First-principles data

Q: What does LC-ωPBE-D3(BJ)/SMD//B3LYP-D4 give for the wet-etch step in which HF in water breaks the Si-O bond of the SiO₂ cluster model Si(OSiH₃)F₂-OSiH₃ (microsolvated by 2 extra waters, 1 mol/L etchant, associative route) (remark: this method missed its lab check)?
A: The ΔG of the reactant complex vs. separated reactants (25 °C) is 30.7 kJ/mol, the first transition-state free energy with respect to infinitely separated reactants (silicon–fluorine bond formation and hydrogen transfer, 25 °C) is 46.5 kJ/mol, the G_rel of the 1st intermediate (adduct, T = 25 °C, referenced to separated reactants) is 40.4 kJ/mol, the ΔG(separated reactants → adduct Int2) at 25 °C is 38.1 kJ/mol and the ΔG of the product complex vs. separated reactants (25 °C) is 47.3 kJ/mol.

Q: What does transition-state theory on HSE06-D3(BJ)//r²SCAN+rVV10 give for tricarbonyl(trimethylenemethane)ruthenium adsorbed on a full inhibitor layer of CF3COOH (bound by CF3COOH + NH2* → C2O2F3* + NH3; 3.4 per nm²), less one molecule per cell, on a-Si₃N₄ with 4.3 NH₂/nm² and 4.3 NH/nm² (surface cell area 1.16 nm², p = 10 Pa) (remark: not checked against measurements; one patch of a glass that a learned potential made; the slab has a lower form; with estimated vibrations)?
A: The log₁₀ of the equilibrium fractional surface coverage of the undissociated molecule at 250 °C, reactions excluded is -8.1.

Task: estimate the ωB97M-V//ωB97X-D3(BJ) result for the dissociation of W(CO)₄(PF₃)⁺ into W(CO)₄ and PF₃⁺ in the gas phase (remark: not checked against measurements; far from the other functionals).
Answer: dissociation energy at 0 K 5.20 eV

Task: estimate the r²SCAN+rVV10 result for the reaction RuO4 → RuO4 (which only trades O with the surface, and is left with no bond to it) on amorphous SiO2 with 4.1 F per nm² (1.45 nm² cell) (remark: a product has no bond to the surface, and might desorb; one patch of a glass that a learned potential made; other bonds change too; the slab has a lower form).
Answer: Ru–O bond length of the newly formed bond in the product 1.68 Å and O–Si bond length of the newly formed bond in the product 1.62 Å